First-principles data

Formula & Space group & Case & Theory & Remark & Result \\
\hline
YScO3 & R-3 & (10-11) surface, 4.5 Å film & DFT-HSE06 & - & surface energy per unit area 1.45 J/m2 \\
Ag$_{3}$Rb$_{2}$CsAs$_{2}$ & R$\bar{3}$m, #166 & neutral Rb antisite on the Cs site ($\mathrm{Rb_{Cs}}$), 32-atom cell, chemical potentials of the pure elements & PET-OMat-S (machine-learned potential) & - & formation energy E$_{f}$ 0.14 eV \\
Ta2NbWS8 & Pmm2 & - & optB88-vdW & - & DOS within ~0.4 eV of E$_{F}$ 0.551 states/eV per atom \\
BaLi$_{2}$SiSSe$_{3}$ & Cm, #8 & - & r2SCANh & - & calculated largest gap near E$_{F}$ 3.108 eV; calculated HOMO-LUMO gap 3.108 eV \\
In$_{2}$ZnRh$_{2}$ & P4/mbm, #127 & (100) surface plane, film thickness 9.8 Å & SevenNet-l3i5 (machine-learned potential) & - & surface energy per unit area 1.40 J/m2 \\
SrMgTiPt2 & I-4m2 & Ca substituting for Mg, 1 in 5 & optB88-vdW & doubtful: it includes the strain energy of another functional's geometry & ΔE$_{sub}$ 0.48 eV \\
Pd$_{4}$BaGe$_{4}$ & I4/m, #87 & - & WC & - & DOS within ~0.2 eV of E$_{F}$ 0.306 states/eV per atom \\
La8Sb5Te & I-4 & Mo substituting for Sb (site 2 of 2), 1 in 10 & DFT-HSE06 & - & ΔE$_{sub}$ 4.78 eV \\